DFT results

Calculations on tetragonal Mg12SbTe10I (#111) with r2SCAN+rVV10 yield a total magnetic moment per atom of 0.0 μB/atom.

Calculations on orthorhombic Hf3Zr3Si3P2Se (#63) with r²SCAN yield a total magnetic moment per atom of 0.0 μB/atom.

With r2SCAN+rVV10, we obtain for tetragonal Zn23SnTe24 (#115) a total magnetic moment per atom of 0.0 μB/atom.

With r²SCAN, we obtain for PaSc5C5 (Cm) a total magnetic moment per atom of 0.0 μB/atom.

Calculations on β-In(IO3)3 with r²SCAN yield a total magnetic moment per atom of 0.0 μB/atom.

With HSE06, we obtain for orthorhombic Ho4GaSbS9 (#41) (remark: 4f moments left out) a total magnetic moment per atom of 0.0 μB/atom.

Calculations on orthorhombic Ni4B2P (#62) with r²SCAN yield a total magnetic moment per atom of 0.0 μB/atom.

Calculations on C15 SrIr2 with r²SCAN yield a total magnetic moment per atom of 0.2 μB/atom.

Calculations on Ga2SeS (P-3m1) with r2SCAN+rVV10 yield a total magnetic moment per atom of 0.0 μB/atom.

With r²SCAN, we obtain for rhombohedral Ca6Cd2As2S5 (#166) a total magnetic moment per atom of 0.0 μB/atom.

With r2SCAN+rVV10, we obtain for BeWN2 (P63mc) a total magnetic moment per atom of 0.0 μB/atom.

With r²SCAN, we obtain for tetragonal Zr3Al2 (#136) (remark: the magnetic order is undecided) a total magnetic moment per atom of 0.1 μB/atom.

Calculations on orthorhombic BiPdO4 (#65) with r²SCAN yield a total magnetic moment per atom of 0.0 μB/atom.

With r²SCAN, we obtain for HfPd6Sn (P4/mmm) a total magnetic moment per atom of 0.0 μB/atom.

Calculations on Ni3Nb7O20 (Cm) with r²SCAN (remark: the magnetic order is undecided) yield a total magnetic moment per atom of 0.0 μB/atom.

Calculations on Sc2Cr2GeO11 (R-3) with r2SCAN+rVV10 yield a total magnetic moment per atom of 0.0 μB/atom.